Relaxed structures from a DFT study of an adlayer of cod on Ir(100)

They can include metastable forms and reference structures, such as a clean host or a free molecule. Learned potentials proposed many of the starting structures, and made any amorphous part.

A slab (C40H60Ir80), relaxed in rev-vdW-DF2 with the first 48 atoms held:
180
Lattice="10.9144 0 0 0 10.9144 0 0 0 27.5" pbc="T T F"
Ir 0 0 6
Ir 2.729 0 6
Ir 5.457 0 6
Ir 8.186 0 6
Ir 0 2.729 6
Ir 2.729 2.729 6
Ir 5.457 2.729 6
Ir 8.186 2.729 6
Ir 0 5.457 6
Ir 2.729 5.457 6
Ir 5.457 5.457 6
Ir 8.186 5.457 6
Ir 0 8.186 6
Ir 2.729 8.186 6
Ir 5.457 8.186 6
Ir 8.186 8.186 6
Ir 1.364 1.364 7.929
Ir 4.093 1.364 7.929
Ir 6.822 1.364 7.929
Ir 9.55 1.364 7.929
Ir 1.364 4.093 7.929
Ir 4.093 4.093 7.929
Ir 6.822 4.093 7.929
Ir 9.55 4.093 7.929
Ir 1.364 6.822 7.929
Ir 4.093 6.822 7.929
Ir 6.822 6.822 7.929
Ir 9.55 6.822 7.929
Ir 1.364 9.55 7.929
Ir 4.093 9.55 7.929
Ir 6.822 9.55 7.929
Ir 9.55 9.55 7.929
Ir 0 0 9.859
Ir 2.729 0 9.859
Ir 5.457 0 9.859
Ir 8.186 0 9.859
Ir 0 2.729 9.859
Ir 2.729 2.729 9.859
Ir 5.457 2.729 9.859
Ir 8.186 2.729 9.859
Ir 0 5.457 9.859
Ir 2.729 5.457 9.859
Ir 5.457 5.457 9.859
Ir 8.186 5.457 9.859
Ir 0 8.186 9.859
Ir 2.729 8.186 9.859
Ir 5.457 8.186 9.859
Ir 8.186 8.186 9.859
Ir 1.371 1.371 11.826
Ir 4.105 1.373 11.788
Ir 6.81 1.374 11.824
Ir 1.356 4.103 11.806
Ir 4.09 4.101 11.812
Ir 6.83 4.088 11.801
Ir 9.564 4.084 11.822
Ir 1.35 6.837 11.797
Ir 4.095 6.817 11.811
Ir 6.806 6.797 11.822
Ir 9.55 6.828 11.825
Ir 4.112 9.549 11.796
Ir 1.344 9.567 11.811
Ir 6.841 9.562 11.826
Ir 9.581 1.334 11.863
Ir 9.538 9.571 11.862
Ir 5.462 0.004 13.622
Ir 0.01 2.738 13.633
Ir 8.171 2.715 13.638
Ir 8.194 5.442 13.62
Ir 2.734 8.225 13.599
Ir 10.903 8.191 13.621
Ir 2.793 10.903 13.589
Ir 2.671 2.722 13.663
Ir 0.009 5.473 13.721
Ir 2.668 5.513 13.656
Ir 5.473 5.48 13.654
Ir 8.155 8.143 13.686
Ir 5.476 8.188 13.68
Ir 8.171 0.042 13.762
Ir 5.486 2.688 13.792
Ir 0.069 10.909 13.927
H 4.431 4.941 15.187
H 3.007 3.338 15.273
C 4.127 2.861 15.425
C 5.036 4.001 15.509
H 2.165 0.415 15.616
H 2.892 7.806 15.639
C 7.91 2.27 15.695
C 2.158 5.789 15.706
C 0.68 5.971 15.731
C 7.497 8.091 15.713
C 8.334 0.85 15.799
H 0.436 7.053 15.788
C 6.003 8.065 15.756
H 1.382 9.199 15.771
C 1.087 0.369 15.877
H 9.422 0.781 15.858
H 6.829 2.303 15.879
H 7.887 9.1 15.854
H 4.04 0.828 15.96
H 8.246 4.302 16.044
C 0.634 9.954 16.029
H 9.68 3.331 16.054
H 5.693 7.055 16.06
H 1.014 2.447 16.238
H 2.383 4.825 16.194
H 5.512 10.11 16.178
C 2.953 6.91 16.33
C 8.653 3.354 16.435
H 4.017 6.666 16.355
H 9.27 7.102 16.358
H 4.187 9.02 16.393
C 3.94 1.79 16.496
H 7.838 6.108 16.472
H 9.85 5.2 16.63
C 8.211 7.129 16.635
C 5.262 9.116 16.583
C 0.661 1.529 16.744
H 10.487 1.613 16.733
H 6.356 5.196 16.675
H 2.897 1.852 16.81
C 5.704 4.329 16.823
H 0.358 4.189 16.881
C 10.91 5.228 16.86
H 10.284 8.488 16.853
C 7.681 0.188 16.992
H 6.613 0.392 16.951
H 7.76 10.02 16.952
H 9.642 10.1 16.957
C 10.557 9.525 17.068
H 6.345 3.531 17.195
H 3.666 4.8 17.397
H 5.837 1.84 17.536
H 1.478 7.849 17.552
C 2.483 7.437 17.697
C 4.787 1.667 17.768
C 4.644 4.703 17.882
H 4.73 0.608 18.044
C 8.739 3.483 17.999
H 3.129 8.283 17.953
C 8.083 7.51 18.138
C 5.505 9.134 18.13
C 1.111 1.548 18.249
H 8.786 4.56 18.189
H 4.88 5.706 18.238
H 10.811 6.909 18.186
H 8.222 8.598 18.234
H 9.294 0.927 18.25
H 9.72 3.084 18.31
C 0.112 5.836 18.277
H 6.385 9.751 18.347
C 8.256 0.591 18.385
H 1.663 2.483 18.44
C 0.085 9.608 18.584
H 4.649 9.658 18.585
H 8.916 7.052 18.684
C 1.916 0.399 18.781
C 2.443 6.45 18.819
C 6.816 7.107 18.821
C 5.687 7.825 18.833
H 0.196 1.618 18.866
C 7.701 2.94 18.93
H 10.22 5.412 18.89
C 1.467 10.066 18.937
C 4.451 2.469 18.992
C 1.381 5.673 19.042
H 10.831 8.623 19.042
H 8.301 10.598 19.009
H 2.916 0.623 19.145
C 7.503 1.637 19.133
C 4.442 3.8 19.054
H 10.301 10.285 19.095
H 6.837 6.154 19.364
H 4.843 7.454 19.416
H 2.12 9.343 19.429
H 7.098 3.66 19.49
H 3.318 6.341 19.459
H 6.736 1.308 19.841
H 1.408 4.927 19.843
H 4.283 1.911 19.919
H 4.226 4.278 20.016
